compound; symmetry; method; mean Cs Bader volume [Å³]; mean Tl Bader volume [Å³]; mean In Bader volume [Å³]; mean Cl Bader volume [Å³]
Cl6 Cs2 In1 Tl1; Fm-3m, No. 225; r2SCAN+rVV10; 41.9; 27.9; 13.4; 34.0